Calculated properties

Compound	Space group	Functional	Remark	Formation energy referenced to the Pa-3 phases of PdN$_{2}$ and PdAs$_{2}$ [meV per atom]
Pd4AsN7	R3	SCAN	doubtful: it includes the strain energy of another functional's geometry	121.2